harmonic transition-state theory on RPBE//rev-vdW-DF2 predicts that the reaction Ru(C6H6)* → Ru(cyclo[CCHCHCHCHCH])* + H* on Al/Ru-terminated RuAl(110) (remark: an adsorbate's ring lies on the surface, and has nearly left its metal) has a log₁₀(k_−1/s⁻¹), reverse step, per site with θ = 1 for each reacting adsorbate, T = 300 °C of 4.2. RPBE predicts that B occupying an interstitial site at the coincidence-site-lattice (CSL) interface of tetragonal MoSi2(110) and WC-structured TaN(0001) with N termination (A = 0.71 nm² per solute, coincidence lattice of 4:9 surface meshes, azimuthal rotation 0.1°, TaN strained by 2.8% and 2.5%) (remark: not checked against measurements; an idealized interface, with no sites tried inside the TaN) has a segregation energy at the most stable site, relative to an interstitial site in bulk MoSi2 (negative = favourable) of -2.46 eV. PBEsol on r²SCAN+rVV10 geometries predicts that cerium substituted on the hafnium site at the 180° domain wall on (010) in ferroelectric Pca2_1 Hf0.5Zr0.5O2 (wall preserving the tetragonal pattern and polar-layer registry, alternating cation layers stacked along c, defect of charge 0 at (0, 0, 0) in the nonpolar parent cell, one per 53 Å² of wall) (remark: not checked against measurements) has an absolute domain-to-domain energy difference of the defect of 0.000 eV. r2SCAN meta-GGA gives an In atom (bonded to 5 O at 2.06 to 2.33 Å) in amorphous phase of In-Ga-Zn-O with 3:1:1 cation stoichiometry (defect-free, melt-quenched sample 5) (remark: such values missed their lab check, which had only other elements; a learned potential made the glass) a ¹¹⁵In NMR quadrupolar coupling parameter C_Q of -197 MHz and an EFG tensor asymmetry of 0.42.